{"formula": "PuAuBi2", "sg": "P4/nmm", "xc": "r²SCAN+rVV10", "V/N [Å3/atom]": 26}
{"formula": "ordered Cs0.5Rb0.5GaCl4", "sg": "R-3", "xc": "r²SCAN+rVV10", "energy separation ΔE to the next valence band [eV]": 0.00}